RPBE//rev-vdW-DF2 predicts that NH<sub>2</sub> adsorbed on the Mo(321) surface with 2.4 preadsorbed Cp ligands per nm² (in-plane cell area 1.67 nm²) (remark: the same calculation in rev-vdW-DF2 missed its lab check on clean surfaces; the layer rearranges into a lower form than its reference) has a formation energy (against NH3(g) and H2(g)) of -0.88 eV.
r2SCAN+rVV10//rev-vdW-DF2 predicts that Ti(CH3C(CH3)O) adsorbed on Si/Ti-terminated C54-TiSi2(131) (axes a < b < c) (remark: the same calculation in rev-vdW-DF2 missed its lab check) has a formation energy (against Ti(s), CH4(g), H2O(g) and H2(g)) of 0.54 eV.
HSE06 predicts that a Ga vacancy near the interface between Al<sub>2</sub>O<sub>3</sub> and In<sub>0.5</sub>Ga<sub>0.5</sub>As(110) (9.1 Å into the In0.5Ga0.5As from interface 2, the lower (110) face of In0.5Ga0.5As against Al2O3, at a site bonded to 4 As, Fermi level at the VBM of In0.5Ga0.5As, against α-Ga) (remark: one site in one model; a hybrid's energy for a metal is a doubtful reference; not checked against measurements) has a formation energy (charge -1) of 4.10 eV, a formation energy (charge -2) of 4.34 eV and a formation energy (charge -3) of 4.72 eV.
HISS predicts that F on O's site in amorphous In-Ga-Zn oxide (In:Ga:Zn = 2:1:3) (at an O site originally bonded to Zn at 1.88 Å, Zn at 1.92 Å, In at 2.04 Å, Fermi level at the conduction band minimum, against ½F2 and ½O2) (remark: a learned potential made the glass; not checked against measurements; one site in one model; includes a lasting rearrangement of the glass) has a formation energy (charge +1) of -0.92 eV.